Calculated properties

At the r2SCAN level, the (001) surface of CrBr₂ (chromous bromide) (P4₂/mnm) (d_slab = 3.7 Å) shows an electron affinity (EA) of 5.00 eV.

At the LDA level, a sheet of RuSe2 (C2/m) (1 layer) shows an electron affinity (EA) of 4.26 eV.

According to HSE06, the (100) surface of Cd₄ZnSeTe₄ (I4̄m2) (d_slab = 4.5 Å) has an electron affinity (EA) of 3.29 eV.

According to LDA, the (010) surface of BaScAuS3 (P21/m) (5.9 Å film) has an electron affinity (EA) of 3.78 eV.

At the optPBE-vdW level, the (11-20) surface of KBrF6 (R-3m) (7.7 Å film) shows an electron affinity (EA) of 4.34 eV.

According to LDA, the (010) surface of HgZn₂SSe₂ (Cm) (d_slab = 8.0 Å) has an electron affinity (EA) of 4.59 eV.

At the rVV10 level, a 2D sheet of Bi₂S₂Te (R3̄m) (3L) shows an electron affinity (EA) of 5.26 eV.

According to HSE06, the (112̄0) surface of RbLi₂BiCl₆ (R3̄) (d_slab = 9.9 Å) (remark: doubtful: the cell's symmetry or starting geometry may have kept it from a lower structure) has an electron affinity (EA) of 3.38 eV.

According to MS1, a neutral Cl vacancy (next to 3 Cd) in a sheet of MgCd2Cl6 (27-atom cell) (remark: doubtful) has an electron affinity (EA) of 4.67 eV.

At the r2SCAN level, the (010) surface of K2VCl3F (Immm) (7.3 Å film) (remark: not the ground state) shows an electron affinity (EA) of 1.98 eV.

At the BLYP level, the (010) surface of BaAgSbSe₃ (P2₁/m) (d_slab = 10.6 Å) shows an electron affinity (EA) of 3.20 eV.

According to LDA, a 2D sheet of In₃GaSe₄ (Pm) (1L) (remark: doubtful) has an electron affinity (EA) of 4.53 eV.

At the HSE06+D3 level, a 2D sheet of ZrSHCl (R3m) (2L) (remark: doubtful) shows an electron affinity (EA) of 5.61 eV.

According to HISS, the (010) surface of Sr₂GeO₄ (strontium orthogermanate) (Fddd) (d_slab = 13.0 Å) has an electron affinity (EA) of 1.96 eV.

At the PBEsol level, the (100) surface of Ga₅P₂As₂Sb (C2) (d_slab = 8.9 Å) shows an electron affinity (EA) of 3.95 eV.

According to r2SCAN, the (010) surface of RbNbS3 (Cmc21) (12.2 Å film) has an electron affinity (EA) of 4.67 eV.

According to r2SCAN, the (112̄0) surface of CsCaSbBr₆ (P312) (d_slab = 11.0 Å) has an electron affinity (EA) of 3.81 eV.

According to HSE12s, the (010) surface of Fr2Zn2Te3 (C2/m) (11.2 Å film) (remark: doubtful: the cell's symmetry or starting geometry may have kept it from a lower structure) has an electron affinity (EA) of 2.32 eV.

According to r2SCAN, the (110) surface of Mg₂NF (I4₁/amd) (d_slab = 5.9 Å) has an electron affinity (EA) of 2.83 eV.

According to r2SCAN, the (112̄0) surface of Rb₂NaIrBr₆ (P3̄m1) (d_slab = 11.0 Å) has an electron affinity (EA) of 3.82 eV.

At the r²SCAN+D3(BJ)-ATM level, the (100) surface of Cs₂UO₄ (caesium uranate) (I4/mmm) (d_slab = 10.9 Å) shows an electron affinity (EA) of 2.24 eV.

According to rMS-RPBEl, the (101) surface of SnGe₄ (I4₁/a) (d_slab = 9.9 Å, hydrogen termination) has an electron affinity (EA) of 3.44 eV.

According to rVV10, a 2D sheet of Bi₃InSb₂Te₉ (Cm) (1L) (remark: doubtful) has an electron affinity (EA) of 4.76 eV.

At the r2SCAN level, the (100) surface of Cu₂HfS₃ (P2₁/m) (d_slab = 6.0 Å) shows an electron affinity (EA) of 4.08 eV.

At the r2SCAN level, the (100) surface of Cs2CuAuCl6 (I4/mmm) (14.2 Å film) shows an electron affinity (EA) of 5.33 eV.

At the r²SCAN+D3(BJ)-ATM+SOC level, a 2D sheet of InS (indium(II) sulfide) (R3̄m) (4L) shows an electron affinity (EA) of 4.69 eV.

According to HSE06+D3, a sheet of GaAlSeS (P-3m1) (4 layers) has an electron affinity (EA) of 4.22 eV.

At the r²SCAN+D3(BJ) level, a 2D sheet of InGaS₂ (P6₃mc) (1L) (remark: doubtful) shows an electron affinity (EA) of 4.35 eV.

According to HISS+SOC, the (001) surface of Li3Ba2NbN4 (C2/c) (19.1 Å film) has an electron affinity (EA) of 1.02 eV.

According to r2SCAN, the (010) surface of Sc₂Se₃ (scandium sesquiselenide) (Fddd) (d_slab = 10.7 Å) has an electron affinity (EA) of 4.39 eV.

According to r²SCAN+D3(BJ), a 2D sheet of Pt₂S₃Se (P2₁/m) (2L) has an electron affinity (EA) of 4.74 eV.

According to HSEsol, the (112̄0) surface of MgCdSe₂ (R3̄m) (d_slab = 7.9 Å) has an electron affinity (EA) of 4.30 eV.